Compound & Symmetry & System & Method & Remark & ΔE (vs. P63/mmc phase) [meV atom⁻¹] \\
\hline
orthorhombic Hf2N2S & Immm & - & PBEsol & - & 71.64 \\
BN & F-43m & - & rev-vdW-DF2 & - & -4.81 \\
rock-salt ScN & Fm-3m & - & r2SCAN & doubtful: it includes the strain energy of another functional's geometry & -120.8 \\
AgCuN & P63/mmc & started as P63mc & PET-OMAD-S (machine-learned potential) & - & 0.00 \\
cubic SrMg2 & Fd-3m & - & r2SCAN & doubtful: it includes the strain energy of another functional's geometry & 3.18 \\
beta-CuBr & P63mc & - & GFN1-xTB (tight binding) & - & -129.3 \\
CuSe & P4/nmm & - & MACE-MPA-0 (machine-learned potential) & doubtful: it includes the strain energy of another functional's geometry & 61.73 \\
cubic iron arsenide & F-43m & - & PET-OMat-S (machine-learned potential) & - & 456.3 \\
C & R-3m & started as R-3m (form 1) & GFN1-xTB (tight binding) & - & 1.04 \\
hexagonal nickel antimonide & P63/mmc & hexagonal wurtzite as starting point & MACE-MPA-0 (machine-learned potential) & - & 315.9 \\
hexagonal niobium nitride & P63mc & - & r2SCAN & doubtful: it includes the strain energy of another functional's geometry & 165.4 \\
cubic TaCu & Pm-3m & - & r2SCAN & doubtful: it includes the strain energy of another functional's geometry & -408.7 \\
cubic iron(II) sulfide & F-43m & - & r2SCAN & doubtful: it includes the strain energy of another functional's geometry & -51.03 \\
orthorhombic copper & Cmcm & - & EAM (force field) & - & 134.4 \\
MnZn3 & P-6m2 & - & revTPSS & not the ground state; doubtful: it includes the strain energy of another functional's geometry & 84.05 \\
hexagonal aluminum nitride & P63/mmc & starting prototype: NiAs & LDA & doubtful: it includes the strain energy of another functional's geometry & 173.7 \\